Calculated properties

According to DFT-r2SCAN, YAuAl [P-6m2] has a field gradient Vzz (Al) of 3.00 ×10²¹ V/m², a field gradient's asymmetry (Al) of 0.00, a quadrupole coupling size (Al) of 10.6 MHz and a highest NQR line (Al) of 3.19 MHz.